{"formula": "wurtzite Zn0.67Mg0.33O(0001) capacitor with N-terminated MoN(0001) electrodes under short-circuit boundary conditions", "case": "8 cation planes thick, ordered alloy with zigzag chains of the rarer cation, NiAs-type MoN strained to fit the film, abrupt single-domain model, at the interface that the polarization points away from", "xc": "r²SCAN+rVV10", "remark": "not checked against measurements; an electrode reconstructed", "areal density of contacts from the film's Mg to the electrode's N [per nm²]": 3.7, "shortest length of contacts from the film's Mg to the electrode's N [Å]": 2.41, "mean length of contacts from the film's Mg to the electrode's N [Å]": 2.41}